With PBE0-D3(BJ) on r²SCAN+rVV10 geometries, we obtain for the reaction Si-OH + HCl → Si-Cl + H2O of one molecule with one Si-OH bond in Si36O75H6 model of amorphous SiO2 with a 1:6 OH-to-Si ratio (one representative site: d(Si–O) = 1.62 Å, ∠Si–O–H = 114°, attacked Si neighbors 4 O, leaving O neighbors 1 H + 1 Si) (remark: the glass is a bond-switching model) a theoretical gamma-point energy gap of the simulation cell before exposure to the molecule of 8.18 eV, a theoretical cell bandgap at the Γ point with the molecule adjacent, prior to reaction of 7.85 eV and a theoretical Γ–Γ gap of the periodic cell in the product configuration of 8.30 eV.

With PBE0-D3(BJ) on r²SCAN+rVV10 geometries, we obtain for the reaction Mg-O + H2O → Mg-OH + H-O of one molecule with one Mg-O bond in amorphous MgSiO3 (at one 3.04 Å bond picked as typical, with the attacked Mg bonded to 5 O, and the leaving O to 2 Si at angles of 77° and 149° to the bond) (remark: a learned potential made the glass) a theoretical gamma-point energy gap of the simulation cell before exposure to the molecule of 5.90 eV and a theoretical cell bandgap at the Γ point with the molecule adjacent, prior to reaction of 6.11 eV.

With PBE0-D3(BJ) on r²SCAN+rVV10 geometries, we obtain for the reaction Si-CH3 + NH3 → Si-NH2 + CH4 of one molecule with one Si-CH3 bond in amorphous organosilicate dielectric (SiCOH) averaging 0.67 methyl groups per silicon atom (simulated as Si27C18O45H54) (scission of a representative 1.84 Å bond, with 3 O and 1 C around the attacked silicon and 3 H and 1 Si around the leaving carbon, whose other bonds lie 109°, 110° and 113° from it) (remark: the glass is a bond-switching model) a theoretical gamma-point energy gap of the simulation cell before exposure to the molecule of 7.88 eV, a theoretical cell bandgap at the Γ point with the molecule adjacent, prior to reaction of 7.00 eV, a theoretical Γ-point band gap of the cell at the transition state of 6.62 eV and a theoretical Γ–Γ gap of the periodic cell in the product configuration of 7.08 eV.

With r²SCAN+rVV10, we obtain for the reaction Al-O + H2O → Al-OH + H-O of one molecule with one Al-O bond in vitreous Al3O3N (cleavage of one 1.85 Å bond selected for a low-lying TS, attacked Al coordinated to 4 O and 1 N, departing O to 3 Al at 132° and 139° relative to the cleaved bond) (remark: a learned potential made the glass; a higher saddle may lie on the way) a theoretical Γ-point band gap of the cell at the transition state of 3.70 eV.

Calculations on the reaction Hf-O + H2 → Hf-H + H-O of one molecule with one Hf-O bond in amorphous HfSiO4 (at one 2.07 Å bond picked as typical, with the attacked Hf bonded to 6 O, and the leaving O to 1 Si and 2 Hf at angles of 100° and 141° to the bond) with PBE0-D3(BJ) on r²SCAN+rVV10 geometries (remark: a learned potential made the glass) yield a theoretical gamma-point energy gap of the simulation cell before exposure to the molecule of 6.57 eV and a theoretical cell bandgap at the Γ point with the molecule adjacent, prior to reaction of 6.59 eV.

Calculations on the reaction Si-C + H2 → Si-H + H-C of one molecule with one Si-C bond in carbon-bridged OSG (SiCOH) with bridging CH2:O = 1:3 (model Si32C16O48H32) (single site chosen for a low-energy transition state: bond length 1.86 Å, Si under attack with 1 O and 3 C neighbors, departing C with 2 H and 2 Si neighbors and angles to the bond of 99°, 107° and 132°) with PBE0-D3(BJ) on r²SCAN+rVV10 geometries (remark: the glass is a bond-switching model) yield a theoretical gamma-point energy gap of the simulation cell before exposure to the molecule of 7.17 eV, a theoretical cell bandgap at the Γ point with the molecule adjacent, prior to reaction of 7.22 eV, a theoretical Γ-point band gap of the cell at the transition state of 6.12 eV and a theoretical Γ–Γ gap of the periodic cell in the product configuration of 7.24 eV.

With PBE0-D3(BJ) on r²SCAN+rVV10 geometries, we obtain for the reaction Si-O + H2O → Si-OH + H-O of one molecule with one Si-O bond in vitreous Si4O5N2 (single site chosen for low product energy, bond length: 1.67 Å, attacked Si coordination: 3 O + 1 N, leaving O coordination: 2 Si, bond angle at that O: 91°) (remark: a learned potential made the glass; the highest of 3 saddles) a theoretical Γ-point band gap of the cell at the transition state of 6.16 eV.

Calculations on the reaction Zr-O + HF → Zr-F + H-O of one molecule with one Zr-O bond in vitreous Zr2Al2O7 (one 2.12 Å bond, chosen for its low-lying saddle point, between the attacked Zr (bonded to 6 O) and the leaving O (bonded to 2 Al and 1 Zr, at 108° and 130° to the bond)) with PBE0-D3(BJ) on r²SCAN+rVV10 geometries (remark: a learned potential made the glass; the molecule falls apart with no barrier; the attacked bond doesn't fully break) yield a theoretical Γ–Γ gap of the periodic cell in the product configuration of 6.19 eV.

Calculations on the reaction Si-N + NH3 → Si-NH2 + H-N of one molecule with one Si-N bond in hydrogenated amorphous silicon nitride (SiN:H) with 20% H (modelled as Si44N62H26) (at one 1.75 Å bond picked as typical, with the attacked Si bonded to 4 N, and the leaving N to 3 Si at angles of 116° and 125° to the bond) with PBE0-D3(BJ) on r²SCAN+rVV10 geometries (remark: the glass is a bond-switching model) yield a theoretical gamma-point energy gap of the simulation cell before exposure to the molecule of 6.19 eV and a theoretical cell bandgap at the Γ point with the molecule adjacent, prior to reaction of 6.20 eV.

With PBE0-D3(BJ) on r²SCAN+rVV10 geometries, we obtain for the reaction Si-C + HCl → Si-Cl + H-C of one molecule with one Si-C bond in hydrogenated amorphous silicon carbonitride (a-SiCN:H, 39 at.% H, Si36N22C28H54 cell) (one typical site, d(Si–C) = 1.85 Å, ∠Si–C–X = 106°, 110° and 116° to this bond, attacked Si coordination 1 H + 1 N + 2 C, leaving C coordination 1 H + 3 Si) (remark: the glass is a bond-switching model; the highest of 2 saddles) a theoretical Γ-point band gap of the cell at the transition state of 5.45 eV.

Calculations on the reaction Al-N + HBr → Al-Br + H-N of one molecule with one Al-N bond in vitreous AlN (single site chosen for a low-energy TS and product: bond length 1.84 Å, Al under attack bound to 4 N, departing N bound to 3 Al with angles of 104° and 120° to that bond) with PBE0-D3(BJ) on r²SCAN+rVV10 geometries (remark: a learned potential made the glass) yield a theoretical gamma-point energy gap of the simulation cell before exposure to the molecule of 4.21 eV.

With PBE0-D3(BJ) on r²SCAN+rVV10 geometries, we obtain for the reaction Si-H + NH3 → Si-NH2 + H2 of one molecule with one Si-H bond in hydrogenated amorphous silicon carbide (SiC:H) with 42% H (modelled as Si40C44H60) (at one 1.49 Å bond picked for a low transition state, with the attacked Si bonded to 1 H and 3 C, and the leaving H to 1 Si) (remark: the glass is a bond-switching model; the highest of 2 saddles) a theoretical Γ-point band gap of the cell at the transition state of 4.43 eV.

Calculations on the reaction Si-O + HF → Si-F + H-O of one molecule with one Si-O bond in amorphous SiO2 of ordinary density, built by bond switching (at one 1.61 Å bond picked as typical, with the attacked Si bonded to 4 O, and the leaving O to 2 Si at an angle of 141° to the bond) with PBE0-D3(BJ) on r²SCAN+rVV10 geometries (remark: the glass is a bond-switching model; the highest of 2 saddles) yield a theoretical Γ-point band gap of the cell at the transition state of 7.98 eV.

Calculations on the reaction Si-O + HF → Si-F + H-O of one molecule with one Si-O bond in amorphous SiO_x (x = 1.75) in a supercell of composition Si40O70 (for a single 1.65 Å bond selected for its low transition-state energy, attacked Si coordinated by 3 O and 1 Si, leaving O by 2 Si, Si–O–Si angle 135°) with PBE0-D3(BJ) on r²SCAN+rVV10 geometries (remark: the glass is a bond-switching model) yield a theoretical gamma-point energy gap of the simulation cell before exposure to the molecule of 6.54 eV, a theoretical cell bandgap at the Γ point with the molecule adjacent, prior to reaction of 6.55 eV, a theoretical Γ-point band gap of the cell at the transition state of 6.57 eV and a theoretical Γ–Γ gap of the periodic cell in the product configuration of 6.61 eV.

With PBE0-D3(BJ) on r²SCAN+rVV10 geometries, we obtain for the reaction P-O + NH3 → P-NH2 + H-O of one molecule with one P-O bond in amorphous phosphosilicate with a 1:8 phosphorus-to-silicon atom ratio (represented by Si32P4O74) (local geometry of one site selected for a low transition state: P–O 1.58 Å, P–O–P 132°, 4 O nearest neighbours at the attacked P, 2 P at the leaving O) (remark: the glass is a bond-switching model) a theoretical gamma-point energy gap of the simulation cell before exposure to the molecule of 7.79 eV, a theoretical cell bandgap at the Γ point with the molecule adjacent, prior to reaction of 7.25 eV, a theoretical Γ-point band gap of the cell at the transition state of 6.63 eV and a theoretical Γ–Γ gap of the periodic cell in the product configuration of 7.29 eV.

Calculations on the reaction Al-O + NH3 → Al-NH2 + H-O of one molecule with one Al-O bond in vitreous Al2O3 (one typical site with d(Al–O) = 1.91 Å, CN(attacked Al) = 5 O, CN(leaving O) = 4 Al, ∠Al–O–Al = 91°, 92° and 156° to this bond) with PBE0-D3(BJ) on r²SCAN+rVV10 geometries (remark: a learned potential made the glass; the starting state may be no true minimum) yield a theoretical cell bandgap at the Γ point with the molecule adjacent, prior to reaction of 6.44 eV.

With PBE0-D3(BJ) on r²SCAN+rVV10 geometries, we obtain for the reaction Si-CH3 + H2 → Si-H + CH4 of one molecule with one Si-CH3 bond in organosilicate glass (SiCOH) with CH3/Si = 1 (Si22C22O33H66 model) (single site chosen for a low-energy product: bond length 1.85 Å, Si under attack with 3 O and 1 C neighbors, departing C with 3 H and 1 Si neighbors and angles to the bond of 110°, 110° and 113°) (remark: the glass is a bond-switching model) a theoretical gamma-point energy gap of the simulation cell before exposure to the molecule of 7.65 eV, a theoretical cell bandgap at the Γ point with the molecule adjacent, prior to reaction of 7.69 eV, a theoretical Γ-point band gap of the cell at the transition state of 6.26 eV and a theoretical Γ–Γ gap of the periodic cell in the product configuration of 7.64 eV.

Calculations on the reaction Zn-O + H2O → Zn-OH + H-O of one molecule with one Zn-O bond in vitreous InGaZnO4 (for one 1.97 Å Zn–O bond chosen for a low-energy transition state, attacked Zn bonded to 4 O, leaving O bonded to 2 Zn and 2 In at 84°, 113° and 166° to that bond) with PBE0-D3(BJ) on r²SCAN+rVV10 geometries (remark: a learned potential made the glass; the attacked bond doesn't fully break) yield a theoretical Γ-point band gap of the cell at the transition state of 3.34 eV and a theoretical Γ–Γ gap of the periodic cell in the product configuration of 3.32 eV.

Calculations on the reaction Hf-O + H2O → Hf-OH + H-O of one molecule with one Hf-O bond in amorphous HfAl2O5 (at one 2.08 Å bond picked as typical, with the attacked Hf bonded to 7 O, and the leaving O to 1 Al and 3 Hf at angles of 100°, 100° and 115° to the bond) with PBE0-D3(BJ) on r²SCAN+rVV10 geometries (remark: a learned potential made the glass) yield a theoretical gamma-point energy gap of the simulation cell before exposure to the molecule of 6.58 eV.

Calculations on the reaction Hf-N + HF → Hf-F + H-N of one molecule with one Hf-N bond in vitreous Hf2Si2O5N2 (scission of a representative 2.21 Å bond, with 5 O and 1 N around the attacked hafnium and 1 Si and 3 Hf around the leaving nitrogen, whose other bonds lie 99°, 104° and 120° from it) with PBE0-D3(BJ) on r²SCAN+rVV10 geometries (remark: a learned potential made the glass) yield a theoretical gamma-point energy gap of the simulation cell before exposure to the molecule of 5.32 eV.

Calculations on the reaction B-O + HF → B-F + H-O of one molecule with one B-O bond in B- and P-doped silica glass with B:P:Si = 3:2:14 (simulated as Si28B6P4O75) (one site chosen for a low-lying TS, bond length 1.36 Å, attacked B neighbors: 3 O, leaving O neighbors: 1 B + 1 Si, B–O–Si angle: 139°) with PBE0-D3(BJ) on r²SCAN+rVV10 geometries (remark: the glass is a bond-switching model) yield a theoretical gamma-point energy gap of the simulation cell before exposure to the molecule of 7.81 eV and a theoretical cell bandgap at the Γ point with the molecule adjacent, prior to reaction of 7.80 eV.

With PBE0-D3(BJ) on r²SCAN+rVV10 geometries, we obtain for the reaction Ta-N + HF → Ta-F + H-N of one molecule with one Ta-N bond in vitreous Ta3N5 (one bond chosen for a low-lying TS, d(Ta–N) = 1.96 Å, ∠Ta–N–Ta = 98° and 151° from this bond, 5 N on the attacked Ta, 3 Ta on the leaving N) (remark: a learned potential made the glass; the molecule falls apart with no barrier; the attacked bond doesn't fully break) a theoretical Γ–Γ gap of the periodic cell in the product configuration of 2.98 eV.

Calculations on the reaction Si-O + H2 → Si-H + H-O of one molecule with one Si-O bond in FSG (SiOF) with 7 at.% F (modeled as Si36F8O68) (one Si–O–Si linkage of 122° picked for low TS energy, reacting bond 1.62 Å, with 1 F and 3 O on the attacked Si and 2 Si on the leaving O) with PBE0-D3(BJ) on r²SCAN+rVV10 geometries (remark: the glass is a bond-switching model) yield a theoretical gamma-point energy gap of the simulation cell before exposure to the molecule of 8.41 eV, a theoretical cell bandgap at the Γ point with the molecule adjacent, prior to reaction of 8.45 eV, a theoretical Γ-point band gap of the cell at the transition state of 7.91 eV and a theoretical Γ–Γ gap of the periodic cell in the product configuration of 8.42 eV.

Calculations on the reaction Hf-O + HBr → Hf-Br + H-O of one molecule with one Hf-O bond in amorphous HfO2 (at one 2.17 Å bond picked for a low transition state, with the attacked Hf bonded to 7 O, and the leaving O to 4 Hf at angles of 101°, 106° and 130° to the bond) with PBE0-D3(BJ) on r²SCAN+rVV10 geometries (remark: a learned potential made the glass; the molecule splits at another bond first; the attacked bond doesn't fully break) yield a theoretical Γ–Γ gap of the periodic cell in the product configuration of 5.11 eV.